Calculations on Ge2 Mo1 Zr2 (space group No. 127) with rMS-RPBEl yield a formation energy of -0.75 eV per atom.